- ZnGeP (C2/m, No. 12): r2SCAN shifted to the HSE06 gap theoretical blueshift of the absorption onset from the bandgap 0.44 eV, threshold energy for direct absorption of 10 per micrometer 1.81 eV, absorption coefficient at 589 nm from direct transitions 13 per μm, theoretical maximum power conversion efficiency of a 0.5 μm thick solar cell from direct absorption 9.9 %